Calculated properties

* Cu2Sb-type dimanganese antimonide, biaxially strained by -1.6% in the (001) plane: DFT-PBE strain along the (001) plane normal 0.975 %
* CoPt2ZrSi4 (space group Pm, no. 6): LAK volume per atom 15.2 Å³ per atom